formula  symmetry  system  theory  result
PtPdSi2  P2_1/m  (0 1 0)-oriented surface, 7.1 Å thick film  LDA  density of states N(E) averaged over approximately EF ± 0.2 eV 0.367 states/eV per atom
PtSeTe  P3m1  Sb(Te), sublattice concentration 1/9  PBE+D3(BJ)  substitutional energy -0.14 eV